Task: estimate the HSE06 result for Cs6RbKAu4P4 (Cm).
Answer: formation energy from the elements -0.5 eV/atom

Task: estimate the TM result for a neutral Pd antisite on the Sn site (Pd_{Sn}) in trigonal SnPdLa (P31m, trigonal) (27-atom cell, from the pure elements) (remark: doubtful: it includes the strain energy of another functional's geometry).
Answer: formation enthalpy 1.3 eV

Task: estimate the PBEsol result for Co6PdNi (P3m1).
Answer: density of states within about 0.2 eV of the Fermi energy 0.938 states/eV per atom, spin polarization near the Fermi level -64.22 %, polycrystalline shear modulus in the Voigt-Reuss-Hill approximation 103.1 GPa, E_VRH 269.3 GPa, elastic stiffness coefficient c11 382.7 GPa and elastic stiffness coefficient c12 180.7 GPa

Q: What does SevenNet-l3i5 (machine-learned potential) give for trigonal Ni2LaMgSi2 (P-3m1, trigonal)?
A: The bulk modulus K is 110 GPa.

Task: estimate the HSE12s result for tetragonal Cu5Mo (P4/mmm, tetragonal).
Answer: density of states within about 0.2 eV of the Fermi energy 0.423 states/eV per atom

Task: estimate the HSE06 result for cubic Al2Y6O(111) (Fm-3m, cubic) (16.4 Å film).
Answer: density of states within about 0.2 eV of the Fermi energy 0.855 states/eV per atom

Q: What does r2SCAN give for Zr4C2NO (Cmmm)?
A: The bulk modulus K is 234 GPa.

Q: What does r²SCAN+SOC give for NiAs-type aluminium arsenide (P6_3/mmc, hexagonal)?
A: The density of states within about 0.4 eV of the Fermi energy is 0.189 states/eV per atom.

Q: What does PBEsol give for orthorhombic ZnCuRhHf (F222, orthorhombic)?
A: The density of states within about 0.4 eV of the Fermi energy is 0.531 states/eV per atom.

Task: estimate the LDA result for a sheet of MnSnSe4 (C2/m) (1 layer) (remark: doubtful).
Answer: work function Φ 5.8 eV

Task: estimate the r2SCAN result for triclinic WTa(010) (P-1, triclinic) (10.5 Å film).
Answer: work function Φ 4.1 eV

Task: estimate the r2SCAN result for orthorhombic AgTlK2H4 (Imm2, orthorhombic).
Answer: effective mass of electrons 0.47 m_0